{"compound": "molybdenum phosphide", "space_group": "P-6m2", "system": "Au dissolved, chemical potentials bounded by the elemental phases or spontaneous vacancy formation, competing compounds not considered", "method": "RPBE on r²SCAN geometries", "remark": "the same calculation in r2SCAN missed its lab check", "activation energy for P-vacancy-mediated diffusion at equilibrium under Mo-rich conditions, referenced to the most stable site [eV]": 3.11, "equilibrium E_a for P-vacancy-assisted diffusion from the ground-state site, P-rich [eV]": 5.49}